compound; space group; case; method; result
RhPt(10-10); R-3m; 6.3 Å thick film; DFT (PBE); density of states within about 0.2 eV of the Fermi level 1.770 states/eV per atom
CoNiAsSb; P3m1; -; DFT (PBEsol); "density of states within about 0.2 eV of the Fermi level 0.619 states/eV per atom; mean Fermi velocity 4.690 10⁵ m/s"